Calculated properties

InKF3 (R3, no. 146) was studied in hybrid DFT (HSE06), where its theoretical band gap equals 4.42 eV.

Within r2SCAN+D3(BJ), Ga2IBr (C2/m, no. 12) is found to have a theoretical smallest direct gap of 0.779 eV.

Within DFT (PBEsol), HfZr7C4O (R3m) is found to have a lowest optical phonon at the zone centre (negative if imaginary) of 140.6 cm⁻¹.

Ni5Pt6Pd (Immm, no. 71) was studied in PET-OMat-S (machine-learned potential), where its bulk modulus equals 210 GPa.

NiLaGe (P63/mmc, no. 194) was studied in MACE-MPA-0 (machine-learned potential), where its elastic constant C44 equals 24.43 GPa, its Poisson's ratio (Hill average) equals 0.367, its longitudinal speed of sound in a polycrystal equals 3.842 km/s, its transverse speed of sound in a polycrystal equals 1.760 km/s and its elastic Debye temperature equals 212.2 K.

HfSe3 (P21/m, no. 11) (-2% (001) biaxial strain) was studied in DFT-LDA, where its density of states within about 0.2 eV of the Fermi level equals 0.119 states/eV per atom.

RhCoAgF6 (P312, no. 149) was studied in PBEsol+U, where its magnetic moment equals 0.33 μB per atom.

Within AK13, MgSnPbTe3 (C2/c, no. 15) (C2 ordered phase, 71% dissimilar pairs) (remark: doubtful: a label or description may not fit the structure that was computed) is found to have a median energy of the optical transitions of 2.587 eV.

MnBaCO3F2 (P63/m, no. 176) (spin-paired calculation) was studied in LDA+U (remark: doubtful: it includes the strain energy of another functional's geometry), where its energy relative to the ferromagnetic start equals 4736 meV per Mn atom.

Within SevenNet-0+D3(BJ) (machine-learned potential), C13H6F4O4Se (P212121, no. 19) (remark: without LO-TO splitting) is found to have a highest zone-center phonon of 3477 cm⁻¹.

Within DFT (PBEsol), Sn2Co2Ni (Pmma, no. 51) is found to have a density of states within about 0.2 eV of the Fermi level of 0.743 states/eV per atom, a spin polarisation near the Fermi level of -9.73 % and a largest spin moment on one atom of 0.399 μB.

Au2CaSrF8 (I422, no. 97) was studied in DFT (r2SCAN), where its density equals 6.212 g/cm³, its mean distance to the nearest neighbour equals 2.170 Å, its lattice constant a equals 5.699 Å, its lattice constant c equals 11.09 Å and its mean distance from the Au site to its 4 nearest neighbours equals 2.118 Å.